DFT results

rock-salt ZrN (space group Fm-3m), dilute As solute by r²SCAN (remark: it replaces N) -> E_sol at the solubility limit 3.59 eV, volume change 15.9 Å³ per solute atom, strongest solute–vacancy binding energy among neighboring sites 1.23 eV
rock-salt SrO, Schottky defect by RPA+ on HSE06's orbitals (remark: not checked against measurements) -> defect formation energy (components far apart, each fully charged) 5.40 eV
ordered Hf0.5Zr0.5O2 (space group Pc), Y–La defect pair (Y_Zr–La_Hf), an ordered alloy by HSE (remark: the host may rearrange around La_Hf–Y_Zr(+2); shallow levels aren't counted) -> most positive stable net charge 2 e
W2MoSe6 (space group P3m1), (0001)-oriented surface, Se-terminated, with W, Se, Se, W, Se and Se beneath, from the bulk band edges by r²SCAN+rVV10 -> VBM depth below vacuum 5.09 eV
Ta2PtSe2S4 (space group C2/m) by r²SCAN+rVV10 -> layer thickness d (between outermost atomic centres) 3.52 Å, bulk layer spacing d 6.00 Å, minimum interatomic separation between neighbouring layers 3.50 Å
CuGa2S4 (space group P-42m), (001) surface, ending in Cu over 2 S by r²SCAN -> work function 5.58 eV
La6MoO12 (space group R-3), La-on-Mo antisite defect by r²SCAN with HSE06 band edges (remark: further charges may be stable) -> (2−/3−) level relative to the valence band maximum 0.96 eV, (2−/3−) level's depth below the conduction band minimum 2.76 eV
ThCr2Si2-type BaZn2P2, (1 0 1)-oriented surface, terminated by a half layer of Ba, with Zn beneath, from the bulk band edges by r²SCAN -> electron affinity 2.34 eV